Q: What does hybrid DFT (HSE06) give for S substituting for Cl (site 2 of 2) in RbYIn2Cl6 [R3] (1 in 24)?
A: The calculated largest eigenvalue gap in the neighborhood of the Fermi level is 1.964 eV, the calculated E$_{gap}$ (HOMO-LUMO) is 1.004 eV, the total magnetic moment per cell is 1 Bohr magnetons and the largest atomic spin magnetic moment is 0.369 Bohr magnetons.

Task: estimate the MACE-MPA-0+D3(BJ) (machine-learned potential) result for an isolated sheet of monoclinic Sb₂OSSe [#12] (2L).
Answer: cleavage energy 0.52 J/m^2

Q: What does DFT (r2SCAN) give for an InAu$_{2}$Th(1 1 0) slab [Fm-3m] (7.5 Å thick layer)?
A: The surface energy σ is 1.10 J/m^2.

Q: What does hybrid DFT (HSE06) give for substitutional antimony on the selenium site (Sb$_\text{Se}$) (next to 1 Li and 3 Zn) in ZnTlLiSe$_{2}$ [P3m1] (1 of 12 replaced)?
A: The calculated E$_{gap}$ (HOMO-LUMO) is 0.000 eV.

Task: estimate the DFT (r2SCAN) result for a W$_{2}$Ta(0 0 1) slab [C2/m] (6.1 Å thick layer).
Answer: nearest-neighbor distance averaged over all atoms 2.690 Å, vertical distance between the film's topmost and bottommost nuclei 4.776 Å and shortest nearest-neighbor distance 2.686 Å

Q: What does DFT (PBEsol) give for the (010) surface of Ag2AlTe3 [Cc] (19.9 Å film)?
A: The work function φ is 5.34 eV.

Q: What does PET-OMat-S (machine-learned potential) give for Al$_{2}$InVSr$_{2}$S$_{8}$ [P-42m]?
A: The S-wave velocity of the polycrystalline material is 2.244 km s⁻¹ and the Debye temperature Θ$_{D}$ from the average sound velocity is 253.7 K.

Q: What does DFT (r2SCAN) give for a neutral fluorine vacancy (V$_\text{F}$) (next to 1 Ni and 1 Y) in NiY$_{2}$F$_{8}$ [C2/m] (supercell size: 33 atoms)?
A: The total magnetic moment per cell is 5 Bohr magnetons and the largest atomic spin magnetic moment is 1.752 Bohr magnetons.